DFT results

Q: What does LAK give for tristrontium aluminate in No. 139 (remark: doubtful: it includes the strain energy of another functional's geometry)?
A: The formation enthalpy is -3.19 eV atom⁻¹.
When Sr3Al2O6 (Pa-3) is measured, the formation enthalpy is -3544.7 kJ/mol, or -3.3398 eV/atom (298 K).

Q: What does LAK give for Sn4Ag3ZnBa2 in No. 115 (remark: doubtful: it includes the strain energy of another functional's geometry)?
A: The formation enthalpy is -0.28 eV atom⁻¹.

Q: What does BEEF-vdW give for In2CuPd in No. 187?
A: The formation enthalpy is -0.08 eV atom⁻¹.

Q: What does r2SCAN+D3(BJ) give for CsHg2InTe4 in I222 (remark: doubtful: it includes the strain energy of another functional's geometry)?
A: The formation enthalpy is -0.53 eV atom⁻¹.

Task: estimate the DFT (PBEsol) result for Li2CaGe in Fm-3m.
Answer: formation enthalpy -0.46 eV atom⁻¹

Q: What does r2SCAN meta-GGA give for Cd2Mg3Te5 in I-4m2?
A: The formation enthalpy is -0.86 eV atom⁻¹.

Task: estimate the rSCAN result for Au3PS4 in No. 121 (remark: doubtful: it includes the strain energy of another functional's geometry).
Answer: formation enthalpy 0.00 eV atom⁻¹

Task: estimate the DFT-LDA result for Pt5Co in No. 65 (remark: doubtful: it includes the strain energy of another functional's geometry).
Answer: formation enthalpy -0.03 eV atom⁻¹

Task: estimate the mBEEF result for tantalum phosphide in No. 225.
Answer: formation enthalpy -0.30 eV atom⁻¹

Q: What does MS0 give for Ba2LiIn7 in P-4m2 (remark: doubtful: it includes the strain energy of another functional's geometry)?
A: The formation enthalpy is -0.49 eV atom⁻¹.

Task: estimate the DFT (PBEsol) result for CoPtAs in F-43m.
Answer: formation enthalpy -0.11 eV atom⁻¹

Q: What does r2SCAN meta-GGA give for ZrVNbSb in I4/mmm?
A: The formation enthalpy is -0.19 eV atom⁻¹.

Task: estimate the RPA@r2SCAN result for RhZrLiSi in No. 216 (remark: doubtful: it includes the strain energy of another functional's geometry).
Answer: formation enthalpy -0.78 eV atom⁻¹

Task: estimate the PET-OMAD-S (machine-learned potential) result for SnCd4Se2Te3 in No. 44.
Answer: formation enthalpy -0.34 eV atom⁻¹

Task: estimate the DFT (PBEsol) result for Ag2CsBr3 in No. 63.
Answer: formation enthalpy -0.92 eV atom⁻¹

Task: estimate the AM05 result for Li3RbS2 in No. 12.
Answer: formation enthalpy -1.25 eV atom⁻¹